First-principles data

| Compound | Space group | System | Functional | Remark | Formation energy with Fermi level in mid gap [eV] |
|---|---|---|---|---|---|
| tetragonal Cu<sub>2</sub>HgO<sub>4</sub> | I4<sub>1</sub>/a, tetragonal | F replacing O, in equilibrium with the host's decomposition products | r2SCAN with HSE06 band edges | further charges may be stable | 0.26 |
| monoclinic hafnium dioxide | - | Na replacing Hf, growth conditions giving the lowest defect formation energy | r2SCAN with HSE06 band edges | - | 0.46 |
| double perovskite barium indium tantalate | - | K replacing Ba, growth conditions giving the lowest defect formation energy | r2SCAN with HSE06 band edges | - | -0.75 |
| orthorhombic calcium scandate (CaSc<sub>2</sub>O<sub>4</sub>) | Cmcm, orthorhombic | interstitial Sc, growth conditions giving the lowest defect formation energy | r2SCAN with HSE06 band edges | further charges may be stable | -1.36 |
| monoclinic aluminum orthovanadate (AlVO<sub>4</sub>) | C2/m, monoclinic | Mo replacing vanadium, growth conditions giving the lowest defect formation energy | r2SCAN with HSE06 band edges | further charges may be stable | -0.80 |
| orthorhombic indium vanadate | - | Mg replacing In, growth conditions giving the lowest defect formation energy | r2SCAN with HSE06 band edges | - | 0.76 |
| BaNb2O6 | Pbam | Cl on O's site, site 4h at 0.2 0.54 0.5, in the growth that favours it most | r2SCAN with HSE06 band edges | further charges may be stable | 0.54 |
| Ba3HfF10 | Cmcm | Nb on Hf's site, in the growth that favours it most | r2SCAN with HSE06 band edges | - | -0.78 |
| anhydrite (calcium sulphate) | - | Gd replacing Ca, growth conditions giving the lowest defect formation energy | r2SCAN with HSE06 band edges | - | 0.72 |
| chalcopyrite MgGeSb<sub>2</sub> | - | Mn replacing Mg, growth conditions giving the lowest defect formation energy | r2SCAN+rVV10 with HSE06 band edges | - | 0.40 |
| orthorhombic ordered In<sub>0.5</sub>Al<sub>0.5</sub>N | Pmc2<sub>1</sub>, orthorhombic | Mg replacing In, in equilibrium with the host's decomposition products | r2SCAN with HSE06 band edges | - | 0.96 |
| scheelite-type lutetium orthovanadate | I4<sub>1</sub>/a, tetragonal | interstitial vanadium, growth conditions giving the lowest defect formation energy | r2SCAN with HSE06 band edges | - | -0.01 |
| orthorhombic zinc tantalate | - | interstitial Zn, growth conditions giving the lowest defect formation energy | r2SCAN with HSE06 band edges | further charges may be stable | -1.08 |
| tetragonal AgCuHgSiS<sub>4</sub> | I-4, tetragonal | Mn replacing Cu, growth conditions giving the lowest defect formation energy | r2SCAN with HSE06 band edges | further charges may be stable | 0.16 |
| tetragonal AgBiF<sub>4</sub> | P4/mmm, tetragonal | vanadium replacing Bi, growth conditions giving the lowest defect formation energy | r2SCAN with HSE06 band edges | further charges may be stable | 1.13 |
| rhombohedral ordered Ga<sub>0.25</sub>Al<sub>1.75</sub>O<sub>3</sub> | R-3, rhombohedral | Si replacing Al, 6c position, (x, y, z) = (0, 0, 0.35), growth chemical potentials minimizing the defect's E<sub>form</sub> | r2SCAN with HSE06 band edges | further charges may be stable | 0.82 |
| monoclinic Tl<sub>3</sub>BSe<sub>3</sub> | P2<sub>1</sub>/m, monoclinic | interstitial B, growth conditions giving the lowest defect formation energy | r2SCAN+rVV10 with HSE06 band edges | further charges may be stable | 2.48 |
| Mg2SiO4 | Cmc21 | O vacancy, site 4a at 0 0.29 0.64, in the growth that favours it most | r2SCAN with HSE06 band edges | further charges may be stable | 1.29 |
| high-temperature barium germanate | - | Cl replacing O, under growth conditions most conducive to the defect, on the 4a site at (0.24, 0.62, 0.68) | r2SCAN with HSE06 band edges | - | 1.07 |
| rhombohedral Ca<sub>2</sub>LaNbO<sub>6</sub> | R3, rhombohedral | F replacing O, 9b lattice site, (x, y, z) = (0.07, 0.67, 0.28), growth limit where this defect forms most easily | r2SCAN with HSE06 band edges | further charges may be stable | -0.63 |
| orthorhombic yttrium oxytungstate (Y<sub>2</sub>WO<sub>6</sub>) | P2<sub>1</sub>2<sub>1</sub>2<sub>1</sub>, orthorhombic | Nb replacing W, growth conditions giving the lowest defect formation energy | r2SCAN with HSE06 band edges | - | 0.65 |
| hexagonal yttrium trifluoride (YF<sub>3</sub>) | P6<sub>3</sub>/m, hexagonal | Hf replacing Y, growth conditions giving the lowest defect formation energy | r2SCAN with HSE06 band edges | - | -1.30 |
| orthorhombic BaAgP<sub>3</sub>O<sub>9</sub> | P2<sub>1</sub>2<sub>1</sub>2<sub>1</sub>, orthorhombic | Ba antisite on the Ag site, growth conditions giving the lowest defect formation energy | r2SCAN with HSE06 band edges | - | 2.00 |
| Li3NbO4 | I-43m | W on Nb's site, in the growth that favours it most | r2SCAN with HSE06 band edges | - | -0.88 |
| pyrite-type stannic oxide | - | vanadium replacing Sn, growth conditions giving the lowest defect formation energy | r2SCAN with HSE06 band edges | further charges may be stable | 0.38 |
| monoclinic As<sub>2</sub>TeSe<sub>2</sub> | C2/m, monoclinic | F replacing Te, growth conditions giving the lowest defect formation energy | r2SCAN+rVV10 with HSE06 band edges | - | 1.06 |
| triclinic potassium orthostannate (K<sub>4</sub>SnO<sub>4</sub>) | P-1, triclinic | Sb replacing Sn, growth conditions giving the lowest defect formation energy | r2SCAN with HSE06 band edges | - | -0.58 |
| orthorhombic ordered Sr<sub>0.5</sub>Ca<sub>1.5</sub>Ge | Pmc2<sub>1</sub>, orthorhombic | Mn replacing Ca, under growth conditions most conducive to the defect, on the 2a site at (0, 0.33, 0.37) | r2SCAN with HSE06 band edges | - | 0.71 |
| tetragonal Cd<sub>2</sub>SnSiP<sub>4</sub> | I-4, tetragonal | Mn replacing Sn, growth conditions giving the lowest defect formation energy | r2SCAN with HSE06 band edges | further charges may be stable | 1.13 |
| beta-niobium oxynitride | - | Co replacing Nb, in equilibrium with the host's decomposition products | r2SCAN with HSE06 band edges | further charges may be stable | 5.69 |
| monoclinic ordered Sc<sub>0.25</sub>Ga<sub>0.75</sub>N | Cm, monoclinic | Mg replacing Sc, growth conditions giving the lowest defect formation energy | r2SCAN with HSE06 band edges | further charges may be stable | 0.08 |
| orthorhombic strontium indate (SrIn<sub>2</sub>O<sub>4</sub>) | Pnma, orthorhombic | interstitial In, growth conditions giving the lowest defect formation energy | r2SCAN with HSE06 band edges | further charges may be stable | 2.39 |